{"formula": "RbKCa2Sb2", "sg": "P4mm", "xc": "DFT-PBEsol", "remark": "doubtful", "hole effective mass (harmonic mean over directions) [m_0]": 2.514}
{"formula": "Co2 Pd1 Pt5", "sg": "I4/mmm", "case": "+1.2% uniaxial deformation along [001]", "xc": "MS0", "DOS within ~0.2 eV of E_F [states/eV per atom]": 1.448, "near-E_F spin polarization [%]": -54.81, "largest atomic spin magnetic moment [μ_B]": 2.267}